We ran PBEsol on HSE06 geometries on the (Lu_Hf–Nb_Hf) defect complex in monoclinic HfO2 (P21/c, no. 14) (charge -1, spin 1/2, about C1 symmetry, nucleus: Lu with 7 O at 2.15 to 2.34 Å, part of the defect, 3.29 Å from the atom with the most spin) (remark: the isotropic part lacks core polarization) and found that its Fermi contact hyperfine coupling of ¹⁷⁵Lu is 14.7 MHz and its anisotropic ¹⁷⁵Lu hyperfine constant b (A∥ = a + 2b) is 0.85 MHz.